[rev-vdW-DF2] the reaction HCOOH* → HCOO* + H* on Mo(321) precovered with 9.0 CO per nm², 1.11 nm² cell (remark: the layer has a lower arrangement that the search missed; the search may have missed a lower arrangement of the layer): d(O–H) at the transition state for the bond being cleaved = 1.34 Å, magnitude of the imaginary frequency at the transition state in the rigid-slab approximation = 1289 cm⁻¹, transition-state net Bader charge of the adsorbate = -0.36 e, ZPE correction to the forward barrier = -0.17 eV
[r2SCAN] V_O + 2 F near the a-HfO₂/a-In₂O₃ interface, 2.0 Å into the amorphous HfO2 from interface 1 (remark: one site in one model; a lower state of another sort isn't counted; a lower structure may be missing; not checked against measurements): F binding energy, positive when bound, referenced to 2 separate F_i 5.1 Å into a-HfO₂, EF at the VBM of a-In₂O₃ = 3.54 eV
[r2SCAN ΔSCF on r2SCAN+rVV10 geometries] pristine CoSi₂(111) terminated by a complete Si–Co–Si triple layer, Cl atom (in AlCl2; bonded to Al; one of 2 alike) of reacted AlMeCl2 (split into AlCl2 (on Co) and CH3 (on Si)), coverage 0.91 per nm² (remark: its lab check passed, but had no case like this; other products may be lower): Cl 2p3/2 BE (vs. EF, one-point calibration to experiment) = 198.24 eV
[RPBE on rescaled r2SCAN geometries] ruthenium (P6₃/mmc, No. 194), interstitial C paired with Ta substituting for Ru, 96-site supercell, 3.60 Å apart, sharing 2 host neighbours, C beside 6 Ru (remark: not checked against measurements): binding energy Eb (positive values indicate an attractive interaction) = 0.085 eV
[r2SCAN] Ni2Al3 (P-3m1), Mo migration by the vacancy mechanism, on Ni's site, paired with a vacancy of Ni (remark: not checked against measurements; an upper bound; activation energies built on it missed their lab check): Em in the (001) plane = 2.60 eV, Em (3D), upper bound = 3.31 eV, highest saddle-point energy for solute jumps, relative to the most stable solute–vacancy pair = 2.04 eV
[r2SCAN on HSE06 geometries] baddeleyite-type hafnium oxide, Nb_Hf–Sc_Hf pair, charge -1, spin 1/2, about C1 symmetry, nucleus: Nb with 7 O at 1.96 to 2.28 Å, part of the defect and with the most spin (remark: not checked against measurements): nuclear quadrupole coupling constant for niobium-93 = 120 MHz
[rev-vdW-DF2] Ta(CO)₃(ads) → Ta(CO)₂(ads) + CO(ads) on ε-TaN(10-11) (N termination): d(Ta–C) at the transition state for the bond being cleaved = 2.97 Å, magnitude of the imaginary frequency at the transition state in the rigid-slab approximation = 69 cm⁻¹, transition-state net Bader charge of the adsorbate = -1.57 e, ZPE correction to the forward barrier = -0.03 eV
[RPBE//rev-vdW-DF2] Al(CH3)2 adsorbed on Al/Ni-terminated NiAl(110) precovered with 3.2 CH2CHCH2 per nm², 0.94 nm² cell (remark: the same calculation in rev-vdW-DF2 missed its lab check on clean surfaces): energy of formation from Al(s), CH₄(g) and H₂(g) = 1.42 eV, change in adsorption energy relative to the clean surface (positive = weaker binding) = 0.60 eV
[PBEsol] platinum dialuminide (Fm-3m, No. 225), fluorite-type structure, in tension along [210], other stresses relaxed (remark: the same calculation in r2SCAN missed its lab check; in r2SCAN an instability sets in before the peak): ideal tensile strength (first maximum of the true stress) = 26.5 GPa
[r2SCAN+rVV10//rev-vdW-DF2] cleavage of C₂H₂* to 2 CH* on Al/Co-terminated CoAl(110) at 4.4 AlCl nm⁻² precoverage, 0.91 nm² cell (remark: the same calculation in rev-vdW-DF2 missed its lab check on clean surfaces' barriers; the barrier may be too high, as the path starts above the reactants' lowest state; the slab's lower magnetic state isn't used): activation barrier relative to the adsorbed reactant = 1.83 eV, reverse activation barrier from the separately adsorbed products = 1.37 eV, transition-state destabilization relative to the clean surface, both energies referenced to the gas (positive = less stable) = 0.06 eV
[HSE06 on r2SCAN geometries] amorphous oxide with a metal composition of In:Ga:Zn = 5:1:3, O atom (bonded to 2 In and 1 Ga; 2.68 Å from the defect) at interstitial H (charge -1; as a hydroxyl; nearest metals In at 2.5 Å, In at 2.6 Å, In at 2.6 Å, Ga at 2.7 Å and Zn at 3.0 Å) (remark: such values missed their lab check; a learned potential made the glass; it may ionize in a larger cell; metals trap two of the electrons, and in HSE06 such forms are almost never as stable as charge +1): C_Q (e²qQ/h) of ¹⁷O = 5.11 MHz
[r2SCAN] tungsten disilicide (I4/mmm, No. 139), He diffusing interstitially (remark: not checked against measurements): energy barrier to diffusion parallel to the (001) plane uncorrected for zero-point vibrations = 0.56 eV, migration energy Em within the (001) plane including zero-point energy = 0.50 eV